Task: estimate the r2SCAN+rVV10 result for the reaction O-Hf(NEtMe)3* → O-HfH(NEtMe)2* + MeN=CHMe (β-hydride elimination; following O-H* + Hf(NEtMe)4 → O-Hf(NEtMe)3* + HNEtMe; the grafted Hf is bonded to one O and one OH of the surface) on α-cristobalite SiO2(101) with 4.9 single silanols per nm² (1.63 nm² cell) (remark: the saddle may be that of another motion).
Answer: Hf-H distance at the transition state (a bond that the reaction forms) 1.96 Å, C-H distance at the transition state (a bond that the reaction breaks) 2.24 Å, Hf-N distance at the transition state (a bond that the reaction breaks) 2.39 Å and lower bound on the transition state's imaginary frequency 107 cm-1